DFT results

Task: estimate the r²SCAN+D3(BJ)-ATM+SOC result for AcCsSeTe (R3m).
Answer: theoretical minimum direct band gap 2.390 eV

Q: What does GW (G0W0 from r²SCAN) give for Al$_{3}$InP$_{2}$Sb$_{2}$ (Cm) (biaxially strained by +1% in the (001) plane)?
A: The theoretical E$_{gap}$ is 1.72 eV.